Simulation summary

Task: estimate the r²SCAN result for a lanthanum-for-zinc substitution in GaInO4Zn (R3m) (ordered model, q = +1).
Answer: La displacement from the ideal lattice site 0.10 angstrom